DFT results

Formula; Symmetry; Theory; Calculated band gap [eV]
BiAcK₂Te₄; P2/m, No. 10; hybrid DFT (HSE06); 2.0